According to transition-state theory on r2SCAN+rVV10, the reaction Si(OH)(OtBu)3 → Si(OH)(OtBu)2* + OtBu* (Si(OH)(OtBu)3 = tris(tert-butoxy)(hydroxy)silane) at a full inhibitor layer of butanethiol (bound by BuSH → C4H9S* + ½ H2; 5.7 per nm²), less one molecule per cell, on bare Ru(0001) slab (1.57 nm² surface unit cell, gas-phase pressure of 10 Pa) (remark: not checked against measurements; from a constrained structure, not a true saddle; the final products' energy is unknown; with estimated vibrations) has a log10 of the net rate per site in s⁻¹ at 150 °C, ignoring competing reactions of -83.4, a log10 of the net rate per site in s⁻¹ at 250 °C, ignoring competing reactions of -68.2 and a log10 of the net rate per site in s⁻¹ at 350 °C, ignoring competing reactions of -57.9.

At the transition-state theory on ωB97M-V//r2SCAN+rVV10 level, the reaction Ru(cymene)(chd·H)* + H2 → RuH(cymene)* + chd·H2 on amorphous SiO2 with an OH density of 4.1 nm⁻² and an adsorbed O-Ru(cymene)(chd·H)* left by O-H* + Ru(cymene)(chd) (1.45 nm² surface unit cell, gas-phase pressure of 10 Pa) (remark: not checked against measurements; a higher saddle may lie on the way; a lower path may exist; a structure isn't fully relaxed; one patch of a glass that a learned potential made; the precursor's own reaction is doubtful; the slab has a lower form; with estimated vibrations) shows a log10 of the net rate per site in s⁻¹ at 150 °C, ignoring competing reactions of -13.8, a log10 of the net rate per site in s⁻¹ at 250 °C, ignoring competing reactions of -10.6, a log10 of the net rate per site in s⁻¹ at 350 °C, ignoring competing reactions of -8.5 and a log10 of the net rate per site in s⁻¹ at 450 °C, ignoring competing reactions of -6.9.

According to transition-state theory on optB88-vdW//r2SCAN+rVV10, the reaction Ru(dmbd)(CO)3 → RuC9H10O3* (in which its C bonds to the surface's O; Ru(dmbd)(CO)3 = tricarbonyl(2,3-dimethylbutadiene)ruthenium) on bare amorphous HfO2 surface (1.19 nm² surface unit cell, gas-phase pressure of 10 Pa) (remark: r2SCAN+rVV10 missed its lab check on sticking probabilities; one patch of a glass that a learned potential made; the product can fall back, so it assumes a further step that takes 1 s) has a log10 of the net rate per site in s⁻¹ at 150 °C, ignoring competing reactions of -1.4, a log10 of the net rate per site in s⁻¹ at 250 °C, ignoring competing reactions of -4.3, a log10 of the net rate per site in s⁻¹ at 350 °C, ignoring competing reactions of -6.4 and a log10 of the net rate per site in s⁻¹ at 450 °C, ignoring competing reactions of -7.8.

According to transition-state theory on optB88-vdW//r2SCAN+rVV10, the reaction [C6H6N]* + TaCl5 → Cl* + [C6H6N]TaCl4* at a full inhibitor layer of aniline (bound by aniline → C6H6N* + ½ H2; 2.7 per nm²) on bare W(110) slab (1.48 nm² surface unit cell, gas-phase pressure of 10 Pa) (remark: not checked against measurements; an unconfirmed saddle; the product can fall back, so it assumes a further step that takes 1 s; with estimated vibrations) has a log10 of the net rate per site in s⁻¹ at 250 °C, ignoring competing reactions of -3.7, a log10 of the net rate per site in s⁻¹ at 400 °C, ignoring competing reactions of -6.0 and a log10 of the net rate per site in s⁻¹ at 550 °C, ignoring competing reactions of -7.5.

At the transition-state theory on optB88-vdW//r2SCAN+rVV10 level, the reaction C4H11O3Si* + H2 → Si(nBu)(OH)3 + H* at a full inhibitor layer of butyltrihydroxysilane (bound by Si(nBu)(OH)3 + OH* → SiC4H11O3* + H2O; 3.6 per nm²) on a-Al2O3 (7.2 OH/nm²) (1.11 nm² surface unit cell, gas-phase pressure of 10 Pa) (remark: r2SCAN+rVV10 missed its lab check on layers' densities and losses; one patch of a glass that a learned potential made; the slab has a lower form) shows a log10 of the net rate per site in s⁻¹ at 150 °C, ignoring competing reactions of -28.1, a log10 of the net rate per site in s⁻¹ at 250 °C, ignoring competing reactions of -20.8, a log10 of the net rate per site in s⁻¹ at 350 °C, ignoring competing reactions of -16.7 and a log10 of the net rate per site in s⁻¹ at 450 °C, ignoring competing reactions of -14.1.

According to transition-state theory on rev-vdW-DF2//r2SCAN+rVV10, the reaction CoCp(CO)2 → C7H4CoO2* + H* (by C-H scission; CoCp(CO)2 = dicarbonyl(cyclopentadienyl)cobalt) on bare Cu(111) slab (0.88 nm² surface unit cell, gas-phase pressure of 10 Pa) (remark: this method missed its lab check on sticking probabilities; a structure isn't fully relaxed; assumes that the H is carried off) has a log10 of the net rate per site in s⁻¹ at 150 °C, ignoring competing reactions of -3.9, a log10 of the net rate per site in s⁻¹ at 250 °C, ignoring competing reactions of -3.2, a log10 of the net rate per site in s⁻¹ at 350 °C, ignoring competing reactions of -2.8 and a log10 of the net rate per site in s⁻¹ at 450 °C, ignoring competing reactions of -2.4.

At the transition-state theory on rev-vdW-DF2//r2SCAN+rVV10 level, the reaction GaCl3 → GaCl2* + Cl* at a full inhibitor layer of aniline (bound by aniline → C6H6N* + ½ H2; 4.5 per nm²) on clean TiN(100) surface (1.78 nm² surface unit cell, gas-phase pressure of 10 Pa) (remark: not checked against measurements; from a constrained structure, not a true saddle; its electronic state is in doubt; other bonds change too; the product can fall back, so it assumes a further step that takes 1 s; the top may be a constrained point on the way into the layer; with estimated vibrations) shows a log10 of the net rate per site in s⁻¹ at 150 °C, ignoring competing reactions of -11.9, a log10 of the net rate per site in s⁻¹ at 250 °C, ignoring competing reactions of -12.0 and a log10 of the net rate per site in s⁻¹ at 350 °C, ignoring competing reactions of -12.1.

At the transition-state theory on r2SCAN+rVV10 level, the reaction MoOCl(μ-O)* + H2 → MoHCl(OH)(μ-O)* on Si(100)-(2×1), with one H on each dimer atom, carrying the product of Si-H* + MoO2Cl2 → Si-MoO2Cl* + HCl (with one of its O inserted into a bond of the surface) (1.18 nm² surface unit cell, gas-phase pressure of 10 Pa) (remark: not checked against measurements; a barrierless path may exist; a spin crossing wasn't calculated; a structure isn't fully relaxed; its electronic state is in doubt; the path runs on past a lower product; the path was followed in a higher electronic state; the precursor's own reaction is doubtful; the product can fall back, so it assumes a further step that takes 1 s) shows a log10 of the net rate per site in s⁻¹ at 150 °C, ignoring competing reactions of -8.6, a log10 of the net rate per site in s⁻¹ at 250 °C, ignoring competing reactions of -7.8, a log10 of the net rate per site in s⁻¹ at 350 °C, ignoring competing reactions of -8.1 and a log10 of the net rate per site in s⁻¹ at 450 °C, ignoring competing reactions of -8.3.

According to transition-state theory on HSE06-D3(BJ)//r2SCAN+rVV10, the reaction Ge-H* + Si3H8 → Ge-SiH(SiH3)2* + H2 on H-covered Si0.5Ge0.5(100)-(2×1) in which both atoms of every dimer carry one H each (1.22 nm² surface unit cell, gas-phase pressure of 10 Pa) (remark: r2SCAN+rVV10 missed its lab check on sticking probabilities; one random arrangement of the alloy) has a log10 of the net rate per site in s⁻¹ at 150 °C, ignoring competing reactions of -14.9, a log10 of the net rate per site in s⁻¹ at 250 °C, ignoring competing reactions of -12.1, a log10 of the net rate per site in s⁻¹ at 350 °C, ignoring competing reactions of -10.2 and a log10 of the net rate per site in s⁻¹ at 450 °C, ignoring competing reactions of -8.7.

According to transition-state theory on r2SCAN+rVV10, the reaction Ru(C6H6)(chd) → Ru(C6H6)* + chd (Ru(C6H6)(chd) = (benzene)(1,3-cyclohexadiene)ruthenium) on β-Si3N4(0001) with 6.0 OH and 6.0 NH per nm² (1.50 nm² cell, gas at 10 Pa) (remark: this method missed its lab check on sticking probabilities; a higher saddle may lie on the way; a lower path may exist; a structure isn't fully relaxed; the saddle covers only part of the step; the saddle may be that of another motion; the slab has a lower form; with estimated vibrations) has a log10 of the net rate per site in s⁻¹ at 150 °C, ignoring competing reactions of -38.0, a log10 of the net rate per site in s⁻¹ at 250 °C, ignoring competing reactions of -31.1, a log10 of the net rate per site in s⁻¹ at 350 °C, ignoring competing reactions of -26.3 and a log10 of the net rate per site in s⁻¹ at 450 °C, ignoring competing reactions of -22.9.

According to transition-state theory on r2SCAN+rVV10, the reaction MoO2Cl2 → MoOCl2* + O* on Mo(110) with a (2×1) overlayer of 0.5 ML O in threefold hollow sites (1.12 nm² surface unit cell, gas-phase pressure of 10 Pa) (remark: this method missed its lab check on sticking probabilities; a bond of the adsorbed molecule is much longer than in the gas; a higher saddle may lie on the way; the product can fall back, so it assumes a further step that takes 1 s; with estimated vibrations) has a log10 of the net rate per site in s⁻¹ at 150 °C, ignoring competing reactions of 1.9, a log10 of the net rate per site in s⁻¹ at 250 °C, ignoring competing reactions of 1.6, a log10 of the net rate per site in s⁻¹ at 350 °C, ignoring competing reactions of 1.3 and a log10 of the net rate per site in s⁻¹ at 450 °C, ignoring competing reactions of 1.2.

At the transition-state theory on HSE06-D3(BJ)//r2SCAN+rVV10 level, the reaction [C6H6N]* + HfCl4 → Cl* + [C6H6N]HfCl3 at a full inhibitor layer of aniline (bound by aniline + OH* → C6H6N* + H2O; 3.3 per nm²) on hydroxylated hexagonal La2O3(0001) (10.0 OH/nm²) (1.20 nm² surface unit cell, gas-phase pressure of 10 Pa) (remark: not checked against measurements; from a constrained structure, not a true saddle; in the adsorbed product the ligand only bridges to the surface; other bonds change too; the constraint may raise the top; the products lie above the transition state; the slab has a lower form; the surface has many forms, and lower ones may exist; with estimated vibrations) shows a log10 of the net rate per site in s⁻¹ at 150 °C, ignoring competing reactions of 2.8, a log10 of the net rate per site in s⁻¹ at 250 °C, ignoring competing reactions of 2.8 and a log10 of the net rate per site in s⁻¹ at 350 °C, ignoring competing reactions of 2.2.

At the transition-state theory on rev-vdW-DF2//r2SCAN+rVV10 level, the reaction Hf(NMe2)4 → Hf(NMe2)3* + NMe2* (Hf(NMe2)4 = tetrakis(dimethylamido)hafnium) at a full inhibitor layer of butanal (bound by butanal → C4H7O* + ½ H2; 6.1 per nm²) on bare Co(0001) slab (1.47 nm² surface unit cell, gas-phase pressure of 10 Pa) (remark: not checked against measurements; a structure isn't fully relaxed; from a constrained structure, not a true saddle; the final products' energy is unknown; with estimated vibrations) shows a log10 of the net rate per site in s⁻¹ at 150 °C, ignoring competing reactions of -74.7, a log10 of the net rate per site in s⁻¹ at 250 °C, ignoring competing reactions of -61.5 and a log10 of the net rate per site in s⁻¹ at 350 °C, ignoring competing reactions of -52.5.

At the transition-state theory on HSE06-D3(BJ)//r2SCAN+rVV10 level, the reaction O-H* + RuCp2 → O-Ru(C5H5)* + CpH (RuCp2 = bis(cyclopentadienyl)ruthenium) on 4H-SiC(0001) surface with one OH group bonded to each topmost Si (0.98 nm² surface unit cell, gas-phase pressure of 10 Pa) (remark: r2SCAN+rVV10 missed its lab check on sticking probabilities; a lower path may exist; on the hexagonally stacked one of this polytype's two terraces) shows a log10 of the net rate per site in s⁻¹ at 150 °C, ignoring competing reactions of -30.0, a log10 of the net rate per site in s⁻¹ at 250 °C, ignoring competing reactions of -24.3, a log10 of the net rate per site in s⁻¹ at 350 °C, ignoring competing reactions of -20.3 and a log10 of the net rate per site in s⁻¹ at 450 °C, ignoring competing reactions of -17.5.

According to transition-state theory on r2SCAN+rVV10, the reaction O-[C6H11]* + MoO2Cl2 → O-MoOCl2(O[C6H11])* at a full inhibitor layer of 3-hexyne (bound by hexyne + H* → C6H11*; 2.7 per nm²) on native oxide of tungsten, modeled as amorphous WO3 with 4.1 OH per nm² (1.46 nm² surface unit cell, gas-phase pressure of 10 Pa) (remark: not checked against measurements; a surface atom is drawn up, over an unknown barrier; from a constrained structure, not a true saddle; its electronic state is in doubt; one patch of a glass that a learned potential made; the product can fall back, so it assumes a further step that takes 1 s; with estimated vibrations) has a log10 of the net rate per site in s⁻¹ at 250 °C, ignoring competing reactions of -20.8, a log10 of the net rate per site in s⁻¹ at 400 °C, ignoring competing reactions of -19.0 and a log10 of the net rate per site in s⁻¹ at 550 °C, ignoring competing reactions of -18.1.

At the transition-state theory on optB88-vdW//r2SCAN+rVV10 level, the reaction Hf(NMe2)4 → Hf(NMe2)3* + NMe2* (Hf(NMe2)4 = tetrakis(dimethylamido)hafnium) at a full inhibitor layer of aniline (bound by aniline + OH* → C6H6N* + H2O; 4.9 per nm²) on wurtzite ZnO(0001) surface hydroxylated with 5.6 OH/nm² at bridging sites (1.44 nm² surface unit cell, gas-phase pressure of 10 Pa) (remark: not checked against measurements; from a constrained structure, not a true saddle; the final products' energy is unknown; the polar slab has an unscreened field; with estimated vibrations) shows a log10 of the net rate per site in s⁻¹ at 150 °C, ignoring competing reactions of -96.5, a log10 of the net rate per site in s⁻¹ at 250 °C, ignoring competing reactions of -79.5 and a log10 of the net rate per site in s⁻¹ at 350 °C, ignoring competing reactions of -68.0.

At the transition-state theory on HSE06-D3(BJ)//r2SCAN+rVV10 level, the reaction Ru(CO)3(chd·H)* + H2 → RuH(CO)3* + chd·H2 on amorphous TiO2 with 4.1 OH per nm², carrying the product of O-H* + Ru(chd)(CO)3 → O-Ru(CO)3(chd·H)* (1.46 nm² surface unit cell, gas-phase pressure of 10 Pa) (remark: not checked against measurements; one patch of a glass that a learned potential made) shows a log10 of the net rate per site in s⁻¹ at 150 °C, ignoring competing reactions of -7.0, a log10 of the net rate per site in s⁻¹ at 250 °C, ignoring competing reactions of -5.0, a log10 of the net rate per site in s⁻¹ at 350 °C, ignoring competing reactions of -3.7 and a log10 of the net rate per site in s⁻¹ at 450 °C, ignoring competing reactions of -2.7.

According to transition-state theory on optB88-vdW//r2SCAN+rVV10, the reaction O-H* + Ru(dmbd)(CO)3 → O-Ru(CO)3(dmbd·H)* (Ru(dmbd)(CO)3 = tricarbonyl(2,3-dimethylbutadiene)ruthenium) on amorphous InGaZnO4 with 6.9 OH per nm² (1.16 nm² cell, gas at 10 Pa) (remark: r2SCAN+rVV10 missed its lab check on sticking probabilities; a lower path may exist; one patch of a glass that a learned potential made; the product can fall back, so it assumes a further step that takes 1 s; the slab has a lower form; with estimated vibrations) has a log10 of the net rate per site in s⁻¹ at 150 °C, ignoring competing reactions of -16.4, a log10 of the net rate per site in s⁻¹ at 250 °C, ignoring competing reactions of -16.2, a log10 of the net rate per site in s⁻¹ at 350 °C, ignoring competing reactions of -16.1 and a log10 of the net rate per site in s⁻¹ at 450 °C, ignoring competing reactions of -16.0.